Calculated properties

Crystal & System & Method & Remark & Result \\
\hline
the reaction MoO2I2* → MoO2I* + I* on Si-terminated tetragonal MoSi2(112) & - & harmonic transition-state theory on RPBE//rev-vdW-DF2 & the surface itself rearranges; the barrier may be too low, as DFT didn't follow the whole path & log10 of the forward rate constant in s⁻¹ (200 °C) 12.7; log10 of the forward rate constant in s⁻¹ (300 °C) 12.7; log10 of the forward rate constant in s⁻¹ (400 °C) 12.7; log10 of the backward rate constant in s⁻¹ (300 °C, per site at unit coverages) -0.4 \\
reaction MoCp2Cl2* → MoCpCl2* + (Cp)* on Mo(110) & - & harmonic transition-state theory on optB88-vdW//rev-vdW-DF2 & the same calculation in rev-vdW-DF2 missed its lab check on barriers; the path may rise further; it probably has a faster way to split; only an estimate, as no saddle converged; further bonds break past the saddle & log10 of the forward rate constant in s⁻¹ (200 °C) 11.8; log10 of the forward rate constant in s⁻¹ (300 °C) 12.0; log10 of the forward rate constant in s⁻¹ (400 °C) 12.2; log10 of the backward rate constant in s⁻¹ (300 °C, per site at unit coverages) -13.4; log10 of the reaction probability per collision from the gas (300 °C) 0.0 \\
CHOH(a) → HCO(a) + H(a) on the Ru(0001) facet & - & harmonic transition-state theory on r²SCAN+rVV10//rev-vdW-DF2 & the same calculation in rev-vdW-DF2 missed its lab check on barriers & log10 of the forward rate constant in s⁻¹ (200 °C) 6.7; log10 of the forward rate constant in s⁻¹ (300 °C) 7.8; log10 of the forward rate constant in s⁻¹ (400 °C) 8.7; log10 of the backward rate constant in s⁻¹ (300 °C, per site at unit coverages) 0.5 \\
C4* (star) → CCC* + C* on Ir(211) & star-C4: three bare carbon atoms around a fourth & harmonic transition-state theory on r²SCAN+rVV10//rev-vdW-DF2 & the same calculation in rev-vdW-DF2 missed its lab check on barriers; the surface itself rearranges & log10 of the forward rate constant in s⁻¹ (200 °C) 7.0; log10 of the forward rate constant in s⁻¹ (300 °C) 8.2; log10 of the forward rate constant in s⁻¹ (400 °C) 9.1 \\
hydrogen transfer from CH$_{3}$CH$_{2}$CH$_{3}$* to the Sc/Si-terminated ScSi(010) surface (c < a < b axis convention) to give CH$_{3}$CH$_{2}$CH$_{2}$* and H* & - & harmonic transition-state theory on RPBE//rev-vdW-DF2 & the program warned about an electronic state; the reactant is unbound in this method, so this means little & log10 of the forward rate constant in s⁻¹ (200 °C) 0.1; log10 of the forward rate constant in s⁻¹ (300 °C) 2.3; log10 of the forward rate constant in s⁻¹ (400 °C) 3.9 \\
*Ti(NH)Br → *TiNBr + *H on the N/Ti-terminated TiN(100) facet & - & harmonic transition-state theory on r²SCAN+rVV10//rev-vdW-DF2 & the same calculation in rev-vdW-DF2 missed its lab check on barriers; the barrier may be too low, as DFT didn't follow the whole path & log10 of the forward rate constant in s⁻¹ (200 °C) 3.2; log10 of the forward rate constant in s⁻¹ (300 °C) 4.8; log10 of the forward rate constant in s⁻¹ (400 °C) 5.9; log10 of the backward rate constant in s⁻¹ (300 °C, per site at unit coverages) 10.9 \\
reaction (MeCp)* → cyclo[C(CH2)CHCHCHCH]* + H* on Rh(111) & - & harmonic transition-state theory on optB88-vdW//rev-vdW-DF2 & the same calculation in rev-vdW-DF2 missed its lab check on barriers & log10 of the forward rate constant in s⁻¹ (200 °C) 9.3; log10 of the forward rate constant in s⁻¹ (300 °C) 10.0; log10 of the forward rate constant in s⁻¹ (400 °C) 10.5; log10 of the backward rate constant in s⁻¹ (300 °C, per site at unit coverages) 6.4 \\
the reaction CH3CCHCCH3* → CH3CCHCCH2* + H* on Al/Rh-terminated RhAl(110) & - & harmonic transition-state theory on r²SCAN+rVV10//rev-vdW-DF2 & the same calculation in rev-vdW-DF2 missed its lab check on barriers & log10 of the forward rate constant in s⁻¹ (200 °C) 10.6; log10 of the forward rate constant in s⁻¹ (300 °C) 10.7; log10 of the forward rate constant in s⁻¹ (400 °C) 10.8; log10 of the backward rate constant in s⁻¹ (300 °C, per site at unit coverages) 7.7 \\